{"compound": "Sc2FeGa4Sn2", "space_group": "I4/mmm", "method": "PBEsol", "elastic constant C33 [GPa]": 171.8, "elastic constant C44 [GPa]": 9.79, "ν_VRH": 0.354}
{"compound": "Nb5Pt2", "space_group": "I4/mmm", "method": "r2SCAN", "elastic constant C33 [GPa]": 289.9, "elastic constant C44 [GPa]": 38.78, "ν_VRH": 0.385, "polycrystalline P-wave velocity [km/s]": 4.771, "speed of sound (shear waves, polycrystal) [km/s]": 2.066, "Debye temperature from elastic wave velocities [K]": 268.3}
{"compound": "Co2WGe2", "space_group": "I4/mmm, #139", "method": "PBEsol", "elastic constant C33 [GPa]": 320.3, "elastic constant C44 [GPa]": 33.76, "ν_VRH": 0.408}
{"compound": "YSc2InC", "space_group": "P4/mmm, #123", "method": "PBEsol", "elastic constant C33 [GPa]": 217.7, "elastic constant C44 [GPa]": 68.81, "ν_VRH": 0.182, "polycrystalline P-wave velocity [km/s]": 6.279, "speed of sound (shear waves, polycrystal) [km/s]": 3.913, "Debye temperature from elastic wave velocities [K]": 473.9}
{"compound": "Ta2TiSiC4", "space_group": "P3m1, #156", "method": "PBEsol", "elastic constant C33 [GPa]": 231.1, "elastic constant C44 [GPa]": 57.96, "ν_VRH": 0.362, "polycrystalline P-wave velocity [km/s]": 5.945, "speed of sound (shear waves, polycrystal) [km/s]": 2.763, "Debye temperature from elastic wave velocities [K]": 397.1}
{"compound": "Y2S3", "space_group": "P-3m1, #164", "method": "PBEsol", "elastic constant C33 [GPa]": 84.72, "elastic constant C44 [GPa]": 44.19, "ν_VRH": 0.384, "polycrystalline P-wave velocity [km/s]": 4.901, "speed of sound (shear waves, polycrystal) [km/s]": 2.126, "Debye temperature from elastic wave velocities [K]": 253.0}
{"compound": "1T-ZrS2", "method": "rev-vdW-DF2", "elastic constant C33 [GPa]": 40.05, "elastic constant C44 [GPa]": 11.12, "ν_VRH": 0.216}
{"compound": "Mg3HgN2O", "space_group": "P4/mmm", "method": "HSE06", "elastic constant C33 [GPa]": 337.1, "elastic constant C44 [GPa]": 43.84, "ν_VRH": 0.276, "polycrystalline P-wave velocity [km/s]": 5.863, "speed of sound (shear waves, polycrystal) [km/s]": 3.259, "Debye temperature from elastic wave velocities [K]": 474.1}